DFT results

At the LAK with a full core hole on r²SCAN geometries level, an O atom (neighbours Ga at 1.81 Å (which has 4 O), Ga at 1.82 Å (4 O), Zn at 2.00 Å (4 O); 2.37 Å from the defect) at an O vacancy (charge +2; the missing O was bonded to 1 In, 1 Ga and 1 Zn; nearest metals Zn at 2.0 Å, In at 2.3 Å, Ga at 2.5 Å, Zn at 3.1 Å and In at 3.3 Å) in amorphous InGaZnO4 (cooled at 270 K/ps) (1 eV broadening, energy scale calibrated to ZnO's measured peak) (remark: not checked against measurements; a learned potential made the glass) shows a X-ray absorption cross-section σ at O K-edge peak 1 of 2 of 1.32 Mb and an O K-edge absorption cross section at the 2nd of 2 peaks of 0.61 Mb.
At the r²SCAN with half a core hole level, an O atom (neighbours Zn at 1.96 Å (which has 4 O), In at 2.06 Å (5 O), Zn at 2.07 Å (5 O), Zn at 2.24 Å (5 O)) in amorphous 1:1:4 indium-gallium-zinc oxide (no defects, quench #3, broadening = 1 eV, energy calibrated to expt. ZnO peak) (remark: not checked against measurements; a learned potential made the glass) shows a X-ray absorption cross-section σ at O K-edge peak 1 of 3 of 1.03 Mb, an O K-edge absorption cross section at the 2nd of 3 peaks of 0.92 Mb and a σ_peak (O K-edge XAS, peak 3 of 3) of 0.91 Mb.